Computed values

Zn2HgCdTe3Se (space group Cm, monoclinic)
functional: HSE06 hybrid DFT
highest zone-centre vibration of the computed cell: 189.9 cm⁻¹
energy of mixing from CdHgZn2Te4 and CdHgZn2Se4 in the Cm structure: 10.46 meV/atom

Ga4AsSb3 (space group Pmm2), on the lattice of In4AsSb3
functional: r2SCAN meta-GGA
lowest optical phonon at the zone centre (negative if imaginary): 58.52 cm⁻¹

BaSeBr (space group Immm, orthorhombic), uniaxially strained by -3% along [010]
functional: DFT (PBEsol)
volume: 35 Å³ per atom

BaLiP (space group P-6m2, hexagonal)
functional: HSE06@PBE
calculated smallest direct gap: 1.366 eV